Calculated properties

formula & space group & case & theory & remark & result & measured \\
\hline
Ga8Te3Se4S & P1 & - & PBE0 & - & theoretical largest gap near E$_F$ 1.670 eV; theoretical energy gap between occupied and unoccupied states 1.670 eV & - \\
Ruddlesden-Popper barium orthostannate & - & Be replacing Sn (Be$_{\mathrm{Sn}}$), on 1 of 5 sublattice sites & hybrid DFT (HSE06) & - & theoretical largest gap near E$_F$ 3.140 eV; theoretical energy gap between occupied and unoccupied states 1.055 eV; net spin magnetisation per cell 2 μ_B; largest atomic spin magnetic moment 0.480 μ_B & - \\
KZnP & P63/mmc & - & GW (G₀W₀@r2SCAN) & - & theoretical largest gap near E$_F$ 1.820 eV; theoretical energy gap between occupied and unoccupied states 1.820 eV & - \\
HfSiO4 & I41/amd & Ru substituting for Hf, 1 in 8 & hybrid DFT (HSE06) & doubtful & theoretical largest gap near E$_F$ 2.688 eV & undoped HfSiO4 (amorphous): band gap 6.0 eV \\